Computed values

According to MACE-MPA-0 (machine-learned potential), HfMoN2 (#187) has an average volume per atom of 12 Å^3/atom.